Calculated properties

[PBEsol ΔSCF on r²SCAN+rVV10 geometries] CoSi2(111) (bare, Si-Co-Si termination), surface Co atom (bonded to 7 Si, and to Si of the adsorbate; 0.4 Å below the adsorbate-free surface's top heavy atom) beside reacted SiMeCl3 (split into CH3Cl2Si (on Co and Si) and Cl (on Co and Si)), surface coverage 0.91 nm⁻² (remark: its lab check passed, but had no case like this; other products may be lower): Co 2p3/2 binding energy shift relative to the substrate peak = 0.24 eV
[PBEsol ΔSCF on r²SCAN+rVV10 geometries] bare Co(0001), surface Co atom (bonded to H and 9 Co; level with the adsorbate-free surface's top heavy atom; one of 3 alike) beside the adsorbed product of the step aniline → NHPh* + H* (aniline dissociates at a bond to H), coverage 1.19 per nm² (remark: its lab check passed, but had no case like this; the product may have lower forms; about the mean of a spin-split line): Co 2p3/2 binding energy shift relative to the substrate peak = -0.14 eV